Simulation summary

compound, symmetry, case, functional, remark, result
Ag₉In₂Sn, "P2/m, No. 10", "Cu_Ag (site 4 of 4), 1-in-18 replacement", GGA-PBEsol, -, cell parameter a 5.863 Å; b 4.113 Å; c lattice constant 9.259 Å; mean dopant–neighbour distance over the 12 closest atoms 2.889 Å; volumetric strain based on volume per atom -1.232 %
δ-TaNi₃(1 0 0) slab, -, 4.2 Å thick, GGA-PBEsol, -, E_vac − EF 5.0 eV
LaTiGe₂(0 0 1) slab, "Cmcm, No. 63", 6.2 Å thick, r²SCAN, -, E_vac − EF 3.4 eV
Mo₃ReTe₈, "Pmm2, No. 25", "Sb_Te (site 4 of 4), Sb doping level: 3.12%", r²SCAN+rVV10, -, cell parameter a 3.543 Å; b 14.04 Å; c lattice constant 6.141 Å; mean dopant–neighbour distance over the 3 closest atoms 2.758 Å; volumetric strain based on volume per atom -0.570 %
Fe₂NiNO(1 1 0) slab, "I4mm, No. 107", 7.9 Å thick, LDA, doubtful: it includes the strain energy of another functional's geometry, surface energy 1.6 J m-2
Zr₃GeO₈, "I4̄2m, No. 121", "Vac_Zr⁰ (8-fold site), relative to the pure elements, supercell of 24 atoms", r²SCAN, doubtful: it includes the strain energy of another functional's geometry, energy of formation 18.2 eV
ordered GeS₀.₅Se₀.₅, "Pmn2₁, No. 31", "Ga_Ge (next to 3 S), 1-in-16 replacement", r²SCAN, doubtful: it includes the strain energy of another functional's geometry, substitutional energy 0.0 eV
cerium monosulfide, -, "thin (110)-oriented layer, about 10 Å thick, with manganese in place of the outermost cerium", GGA-PBE, doubtful, density of states within about 0.2 eV of the Fermi energy 1.763 states/eV per atom; electron spin polarization in an energy window around EF -73.61 %; highest spin magnetic moment among all atomic sites 3.424 μB
Al₂GaP₂As(112̄0) slab, "P3m1, No. 156", 3.9 Å thick, LDA, -, surface energy 0.8 J m-2
TiNbSiGe(0 1 0) slab, "Cm, No. 8", 3.6 Å thick, revPBE, -, E_vac − EF 3.9 eV
Li2IrIn, F-43m, "neutral In vacancy, 32-atom cell, from the pure elements", GGA-PBE, doubtful: it includes the strain energy of another functional's geometry, energy of formation 2.4 eV
NaAgSc₂Te₃Se, "P4/mmm, No. 123", -, PET-MAD-S 1.6 (machine-learned potential), -, ΔEf -1.1 eV atom⁻¹
CoNiSi₄(112̄0) slab, "R3̄m, No. 166", 7.5 Å thick, GGA-PBEsol, -, surface energy 1.8 J m-2
ordered InP₀.₅As₀.₅, "P4̄m2, No. 115", "Pb_In (next to 4 P), Pb doping level: 25%", LDA, -, cell parameter a 4.281 Å; c lattice constant 11.97 Å; mean dopant–neighbour distance over the 4 closest atoms 2.668 Å; volumetric strain based on volume per atom 6.125 %
ScAl₂GaO₆, "Cm, No. 8", -, MACE-MPA-0 (machine-learned potential), -, ΔEf -2.9 eV atom⁻¹
Ga₂MoO₆, "P4₂/mnm, No. 136", -, GGA-PBE, -, theoretical largest energy gap near the Fermi level 0.624 eV; theoretical occupied-unoccupied gap 0.624 eV
Nb₄CoP, "P4/mcc, No. 124", "Vac_Nb⁰, relative to the pure elements, supercell of 24 atoms", r²SCAN, doubtful: it includes the strain energy of another functional's geometry, energy of formation 3.1 eV
In₂NAs(1 0 0) slab, "Pmn2₁, No. 31", 3.9 Å thick, HSE, -, ionization energy 5.7 eV
gamma-HMnO₂, -, "Cl_O (3-fold site), 1-in-16 replacement", GGA-PBEsol, "doubtful: the moment doesn't fit the electron count, so bands are partly filled on this k-mesh", total magnetic moment per cell 0.831 μB; highest spin magnetic moment among all atomic sites 3.430 μB
InGa₂Al₂As₅(0 1 0) slab, "Cm, No. 8", 6.2 Å thick, r²SCAN, -, CBM depth below vacuum 4.7 eV
ordered Ga₀.₅Al₀.₅P(112̄0) slab, "P3m1, No. 156", 3.8 Å thick, HSE06+D3(BJ), -, CBM depth below vacuum 3.5 eV
AgIr, P4/mmm, -, GGA-PBE, doubtful, highest spin magnetic moment among all atomic sites 0.001 μB
ruthenium oxide, "P4₂/mnm, No. 136", "Nᵢ⁰, biaxially strained by +1% in the (001) plane, supercell of 24 atoms, ruthenium-rich", GGA-PBEsol, -, energy of formation 3.5 eV
PtGeO₃(0 1 0) slab, "Cc, No. 9", 11.7 Å thick, r²SCAN, -, CBM depth below vacuum 5.3 eV